DFT results

* V4Pd5Pt3 (C2), +1.5% biaxial strain in the (001) plane: PET-OMat-S (machine-learned potential) V/N 14.7 Å3/atom
* B₁₃C₂ (No. 166): PET-OMat-S (machine-learned potential) V/N 7.4 Å3/atom